{"compound": "monoclinic Cu5TaO6", "space_group": "C2/m", "system": "(010) surface plane", "method": "r²SCAN+U+rVV10", "specific surface energy [J/m^2]": 0.82}
{"compound": "NbV3C2", "space_group": "Imma", "system": "(110) surface", "method": "r2SCAN meta-GGA", "specific surface energy [J/m^2]": 2.66}
{"compound": "ZnMoN2", "space_group": "P63mc", "system": "(10-11) surface", "method": "r2SCAN meta-GGA", "remark": "may be polar", "specific surface energy [J/m^2]": 2.06}
{"compound": "hexagonal Nb12SnSi5C6", "space_group": "P-62m", "system": "(21-30) surface plane", "method": "r2SCAN meta-GGA", "specific surface energy [J/m^2]": 2.14}
{"compound": "orthorhombic K2In(HF2)S2", "space_group": "C222_1", "system": "(201) surface plane", "method": "r²SCAN+rVV10", "specific surface energy [J/m^2]": 0.54}
{"compound": "orthorhombic GdRu2Si", "space_group": "Cmcm", "system": "(131) surface plane", "method": "r2SCAN meta-GGA", "specific surface energy [J/m^2]": 1.87}
{"compound": "Fe13Ir3", "space_group": "P4/mmm", "system": "(211) surface", "method": "r2SCAN meta-GGA", "specific surface energy [J/m^2]": 2.69}
{"compound": "orthorhombic Ta7V3O20", "space_group": "Cmmm", "system": "(001) surface plane", "method": "r2SCAN meta-GGA", "specific surface energy [J/m^2]": 1.64}
{"compound": "trigonal LaO", "space_group": "P-3m1", "system": "(01-16) surface plane", "method": "r²SCAN+rVV10", "specific surface energy [J/m^2]": 0.90}
{"compound": "orthorhombic VSeS", "space_group": "Imma", "system": "(100) surface plane", "method": "DFT (PBEsol)", "specific surface energy [J/m^2]": 0.43}
{"compound": "Y8MgCd3Se16", "space_group": "P-4m2", "system": "(211) surface", "method": "r²SCAN+rVV10", "specific surface energy [J/m^2]": 0.76}
{"compound": "orthorhombic Zn15PdTe15", "space_group": "Pmn2_1", "system": "(100) surface plane", "method": "r2SCAN meta-GGA", "specific surface energy [J/m^2]": 0.29}
{"compound": "orthorhombic Ti6Ge5", "space_group": "Ibam", "system": "(101) surface plane", "method": "r2SCAN meta-GGA", "specific surface energy [J/m^2]": 1.69}
{"compound": "orthorhombic Hf5TiTe4", "space_group": "Cmmm", "system": "(100) surface plane", "method": "r²SCAN+D4", "specific surface energy [J/m^2]": 0.16}
{"compound": "Al2GeSe", "space_group": "Pna21", "system": "(120) surface", "method": "r2SCAN meta-GGA", "specific surface energy [J/m^2]": 0.67}
{"compound": "cubic Bi2O3", "space_group": "Fd-3m", "system": "(111) surface plane", "method": "r²SCAN+rVV10", "specific surface energy [J/m^2]": 0.27}
{"compound": "trigonal Sc2TeO6", "space_group": "P321", "system": "(30-32) surface plane", "method": "r2SCAN meta-GGA", "specific surface energy [J/m^2]": 1.42}
{"compound": "C-type Lu2Si2O7", "system": "(20-1) surface plane", "method": "r2SCAN meta-GGA", "specific surface energy [J/m^2]": 1.30}
{"compound": "naquite (FeSi)", "system": "(100) surface plane, spin-restricted", "method": "DFT (PBEsol)", "specific surface energy [J/m^2]": 2.73}
{"compound": "HfTi4N", "space_group": "C2/c", "system": "(21-1) surface", "method": "r2SCAN meta-GGA", "specific surface energy [J/m^2]": 2.31}
{"compound": "trigonal ScAlSiTe", "space_group": "P-3m1", "system": "(0001) surface plane", "method": "r²SCAN+rVV10", "specific surface energy [J/m^2]": 0.18}
{"compound": "Mg12Zn3GaSe16", "space_group": "R3m", "system": "(01-12) surface", "method": "r2SCAN meta-GGA", "specific surface energy [J/m^2]": 0.48}
{"compound": "monoclinic GdMoN3", "space_group": "C2/c", "system": "(100) surface plane", "method": "r2SCAN meta-GGA", "specific surface energy [J/m^2]": 1.50}
{"compound": "rhombohedral La31IrO48", "space_group": "R-3", "system": "(02-21) surface plane", "method": "r2SCAN meta-GGA", "remark": "may be polar", "specific surface energy [J/m^2]": 0.89}